Calculations on Rh migration by the vacancy mechanism in Ti5Si3 in P63/mcm (on Ti's site, paired with a vacancy of Ti) with PBEsol on r²SCAN geometries (remark: not checked against measurements) yield a vacancy–solute binding energy, positive for attraction of 0.33 eV.

Calculations on a Zn atom (bonded to 4 O; 3.51 Å from the defect) at an O vacancy holding one H (charge -1; as H on metal; the missing O was bonded to 1 Ga and 3 Zn; nearest metals Ga at 1.7 Å, Zn at 1.8 Å, Zn at 2.3 Å, Zn at 2.6 Å and Zn at 3.1 Å) in amorphous gallium-zinc oxide (1:5 Ga:Zn) with LAK on r²SCAN geometries (remark: such values missed their lab check; a learned potential made the glass; it may ionize in a larger cell; metals trap two of the electrons, and in HSE06 such forms are almost never as stable as charge +1) yield a ⁶⁷Zn NMR quadrupolar coupling parameter C_Q of -24.0 MHz.